PBEsol on HSE06 geometries predicts that Zn on Ga's site next to Zn on Ga's site in InGaZnO4 (P2/m) (Ga and Zn ordered in rows, charge 0, spin 1, about C2h symmetry, nucleus: Zn with 4 O at 1.93 to 2.01 Å, part of the defect, 2.01 Å from the atom with the most spin, mean of 2 alike) (remark: a mean over unlike nuclei or directions; not a gapped ground state in this method) has a net spin on the atom (in its Voronoi cell) of 0.050 electrons.

DFT (PBEsol) predicts that N-doped m-HfO2 (P21/c), 3.12% of anion sites substituted, with 1.56% compensating O vacancies (stress-free, Hf32O61N2 cell) has a mean static permittivity (at fixed strain) of 18.2, a lowest principal static permittivity (at fixed strain) of 15.4, a middle principal static permittivity (at fixed strain) of 19.0 and a highest principal static permittivity (at fixed strain) of 20.3.

LAK on r2SCAN geometries predicts that a Ga atom (bonded to 6 O; 3.69 Å from the defect) at interstitial H (charge +1; as a hydroxyl; nearest metals Ga at 2.5 Å, Ga at 2.6 Å, Ga at 2.6 Å, In at 2.8 Å and In at 2.9 Å) in a-InGaO (In:Ga = 2:1) (remark: such values missed their lab check; a learned potential made the glass) has a quadrupole coupling C_Q of ⁷¹Ga of 24.2 MHz.

r2SCAN-D4//PBE0-D3(BJ) predicts that the gas-phase reaction AlMe2(Me-amd) → AlMe(Me-amd) + Me (Me-amd: N,N'-dimethylacetamidinato) (remark: not checked against measurements) has a bond dissociation enthalpy at 298 K of 328.5 kJ/mol.